compound	space group	case	functional	remark	result
NiSi2	Fm-3m	free-standing 0.45 nm thick (100) film, 3 atomic layers, both faces Si-terminated	r2SCAN meta-GGA	-	optimized spacing between layers 1 and 2, counted from the top surface 1.355 Å; optimized spacing between layers 2 and 3, counted from the top surface 1.355 Å
cobalt	#194	unsupported (10$\bar{1}$0) film with a thickness of 1.06 nm, made, 10 atomic layers thick, outermost Co layer on each side 0.71 Å from the subsurface layer before relaxation	GGA-PBEsol	-	optimized spacing between layers 1 and 2, counted from the top surface 0.612 Å; optimized spacing between layers 2 and 3, counted from the top surface 1.435 Å; optimized spacing between layers 3 and 4, counted from the top surface 0.695 Å
cobalt disilicide	#225	unsupported (111) film with a thickness of 1.23 nm, made, 12 atomic layers thick, terminated on each side by Si 0.77 Å above the next Co plane before relaxation, ordered top-side N adsorption at 8.2×10¹⁴ atoms/cm²	r2SCAN meta-GGA	the adsorbed layer is unstable against desorbing as molecules	optimized spacing between layers 1 and 2, counted from the top surface 0.996 Å; optimized spacing between layers 2 and 3, counted from the top surface 0.769 Å; optimized spacing between layers 3 and 4, counted from the top surface 1.511 Å
copper	#225	unsupported (111) film with a thickness of 0.62 nm, made, 3-atomic-layer-thick film	r2SCAN meta-GGA	-	optimized spacing between layers 1 and 2, counted from the top surface 2.038 Å; optimized spacing between layers 2 and 3, counted from the top surface 2.038 Å